Calculated properties

With PBE, we obtain for a neutral P antisite on the Ga site (PGa) in 3C-GaP (32 atoms per supercell) (remark: doubtful: the cell isn't fully relaxed) a calculated widest gap near the Fermi level of 0.450 eV and a calculated gap between filled and empty levels of 0.380 eV. Measurements on undoped GaP (F-43m) find a band gap of 2.24 eV (300 K).

With r2SCAN, we obtain for Sn incorporated on the In sublattice (SnIn) in GaIn$_{2}$P$_{3}$ (space group Imm2, No. 44) (1 in every 10 substituted) a calculated widest gap near the Fermi level of 1.096 eV and a calculated gap between filled and empty levels of 0.000 eV.

Calculations on Al$_{2}$GaAs$_{3}$ (space group P3m1, No. 156) ((0001) biaxial strain ε = +1% (a {111} plane of the underlying cubic structure)) with WC yield a calculated widest gap near the Fermi level of 0.879 eV and a calculated gap between filled and empty levels of 0.879 eV.

Calculations on Zr$_{7}$Ba$_{2}$O$_{16}$ (space group R-3, No. 148) with HSE06@PBE yield a calculated widest gap near the Fermi level of 5.707 eV and a calculated gap between filled and empty levels of 5.707 eV.

With PBE, we obtain for Al incorporated on the Si sublattice (AlSi) (site 1 of 2) in 4H-SiC (1 in every 16 substituted) a calculated widest gap near the Fermi level of 2.050 eV and a calculated gap between filled and empty levels of 0.000 eV. Measurements on undoped SiC (4H, P63mc) find a band gap of 3.2 eV (298 K).

With r2SCANh, we obtain for N substituting for O (next to 1 Ga and 2 Sc) in ScGaO3 (space group C2/m) (16.7% N) (remark: doubtful) a calculated widest gap near the Fermi level of 1.766 eV.

With RPBE, we obtain for a sheet of ZrSe2 a calculated widest gap near the Fermi level of 0.439 eV and a calculated gap between filled and empty levels of 0.439 eV.

With HSE06@PBE, we obtain for a neutral vacant O site (VO) in normal spinel Al$_{2}$MgO$_{4}$ (28 atoms per supercell) a calculated widest gap near the Fermi level of 3.491 eV and a calculated gap between filled and empty levels of 3.491 eV.